{"compound": "YRuCo2Ga4", "space_group": "R-3m", "system": "Sn substituting for Ga (13-fold site), 1 in 16", "method": "DFT-PBEsol", "density of states within about 0.4 eV of the Fermi energy [states/eV per atom]": 0.576}
{"compound": "Sn2GeSi11", "space_group": "Cm, no. 8", "system": "In on the Sn site (site 1 of 2), 1/6 substitution", "method": "DFT-r2SCAN", "remark": "doubtful", "total spin moment per cell [μB]": 0.343, "maximum atom-resolved spin moment [μB]": 0.032}
{"compound": "LuCu2O4", "space_group": "I41/a", "system": "neutral O vacancy, 28-atom cell, from the pure elements", "method": "DFT-r2SCAN", "E_f [eV]": 2.4}
{"compound": "ilmenite cadmium metastannate", "space_group": "R-3, no. 148", "system": "Mn on the Sn site, 1/8 substitution", "method": "PBEsol+U", "computed largest gap near E_F [eV]": 1.190, "computed energy of the lowest unoccupied state relative to the highest occupied state [eV]": 1.190, "lab value": "undoped CdSnO3 (ilmenite, R-3): band gap 3.07 eV"}
{"compound": "CoIrRu2", "space_group": "P-6m2, no. 187", "system": "(11-20) surface plane, slab thickness = 6.7 Å", "method": "DFT-PBEsol", "surface energy per unit area [J m⁻²]": 3.5}
{"compound": "PtBa2As2", "space_group": "C2/m, no. 12", "method": "PET-OMat-S (machine-learned potential)", "V/N [Å3/atom]": 30}
{"compound": "Pt2S2SeTe", "space_group": "Cm, no. 8", "system": "neutral S on the Pt site (next to 3 S, 1 Se and 2 Te), 36-site supercell", "method": "HSEsol", "density of states within about 0.4 eV of the Fermi energy [states/eV per atom]": 0.110}
{"compound": "Ti3HfC2N2", "space_group": "P4/mmm, no. 123", "method": "optB88-vdW", "density of states within about 0.4 eV of the Fermi energy [states/eV per atom]": 0.323}
{"compound": "Sn4SiGe5", "space_group": "Cm, no. 8", "system": "neutral Ge vacancy defect (site 4 of 5), 30-site supercell", "method": "DFT-PBEsol", "density of states within about 0.4 eV of the Fermi energy [states/eV per atom]": 0.228}
{"compound": "Zn2SnSeS3", "space_group": "Cm", "method": "SOGGA11", "enthalpy of formation [eV/atom]": -0.4}
{"compound": "NaCuZr2F11", "space_group": "P-1", "system": "neutral F vacancy (site 1 of 6), 30-atom cell", "method": "PBEsol+DMFT", "long-time d-shell moment in the paramagnet (maximum over sites) [μB]": 0.976, "max. instantaneous d moment [μB]": 0.994}
{"compound": "NiSi2P3", "space_group": "Imm2, no. 44", "method": "r2SCAN+rVV10", "density of states within about 0.2 eV of the Fermi energy [states/eV per atom]": 0.220}
{"compound": "ReW2TaSe8", "space_group": "Pmm2, no. 25", "method": "HSE06+D3(BJ)", "remark": "doubtful: the cells may be in different spin or electronic states, so their differences needn't come from the stated change", "density of states within about 0.4 eV of the Fermi energy [states/eV per atom]": 0.206}
{"compound": "Ti8Al2CN3O2", "space_group": "Cm", "method": "DFT-r2SCAN", "enthalpy of formation [eV/atom]": -1.7}
{"compound": "rock-salt tin selenide", "space_group": "Fm-3m, no. 225", "system": "Co on the Sn site, 1/16 substitution", "method": "DFT-PBEsol", "substitution energy [eV]": 2.0}
{"compound": "InNi8Ca3", "space_group": "R3m, no. 160", "method": "optB88-vdW", "remark": "doubtful: it includes the strain energy of another functional's geometry", "enthalpy of formation [eV/atom]": -0.3}
{"compound": "InGa3Sb2Bi2", "space_group": "C2, no. 5", "method": "DFT-PBEsol", "density of states within about 0.4 eV of the Fermi energy [states/eV per atom]": 0.073, "excess enthalpy over a mechanical mixture of I-42d In2SbBi and I-42d Ga2SbBi [meV per atom]": 5.684}
{"compound": "InNaAs", "space_group": "P-1, no. 2", "method": "DFT-HSE06", "computed bandgap [eV]": 0.7}
{"compound": "AlWO4", "space_group": "C2/m, no. 12", "system": "Pb on the Al site, 1/6 substitution", "method": "DFT-HSE06", "remark": "doubtful: two programs disagree under PBEsol", "maximum atom-resolved spin moment [μB]": 0.498}
{"compound": "CdPt5P", "space_group": "P4/mmm, no. 123", "system": "Ga on the Cd site, 1/4 substitution", "method": "DFT-r2SCAN", "unit cell dimension a [Å]": 3.923, "c-axis length [Å]": 7.075, "avg. dopant–NN distance (12 neighbors) [Å]": 2.800, "relative variation of the volume per atom [%]": -0.989}
{"compound": "Co2FeAl", "space_group": "Fm-3m", "system": "In substituting for Co, 1 in 16", "method": "vdW-DF2", "spin polarization near the Fermi level [%]": -44.02, "total spin moment per cell [μB]": 38.38, "maximum atom-resolved spin moment [μB]": 2.653}
{"compound": "RbAgO2", "space_group": "C2/c", "method": "DFT-HSE06", "computed minimum vertical band gap [eV]": 3.256}
{"compound": "GaIn2Mg6", "space_group": "P-62m, no. 189", "method": "DFT-r2SCAN", "unit cell dimension a [Å]": 8.028, "c-axis length [Å]": 3.495}
{"compound": "Ta3MoC2", "space_group": "P3m1", "method": "v2-sregTM", "density of states within about 0.4 eV of the Fermi energy [states/eV per atom]": 0.334}